Calculated properties

crystal & space group & case & method & remark & ionization potential [eV] \\
\hline
Lu2S3 & R-3c & (0001) surface, 6.0 Å film & PBE & - & 4.6 \\
In$_2$GaAl$_2$As$_5$ & Cm & (010)-oriented surface, d$_{slab}$ = 8.4 Å & PBE & - & 5.1 \\
Sr$_2$HfO$_4$ & Pbam & (010)-oriented surface, d$_{slab}$ = 15.5 Å & PBE & - & 4.3 \\
GaAl$_2$PAs$_2$ & Imm2 & (010)-oriented surface, d$_{slab}$ = 18.0 Å & revPBE+D3(BJ) & - & 5.2 \\
rhombohedral InSe & - & nanosheet, 3 monolayers & r²SCAN+rVV10 & - & 5.8 \\
Ga$_3$Te$_2$Se & C2/m & nanosheet, 1 layer thick & LDA & - & 5.3 \\
In$_2$SeS & - & nanosheet, -1.2% in-plane biaxial strain & PBEsol & doubtful & 6.3 \\
PbCdSe$_2$ & Pmn2$_1$ & (100)-oriented surface, d$_{slab}$ = 6.1 Å & PBE & - & 4.9 \\